DFT results

Q: What does optB88-vdW give for a Pt dopant on a Ge site in Cr3Ge [Pm-3n] (on 1 of 8 sublattice sites) (remark: doubtful: it includes the strain energy of another functional's geometry)?
A: The substitutional energy is 0.1 eV.

Task: estimate the HSE06 result for Ga substituting for B in Mo2FeB2 [P4/mbm] (1 in 12) (remark: doubtful: it includes the strain energy of another functional's geometry).
Answer: substitutional energy 2.7 eV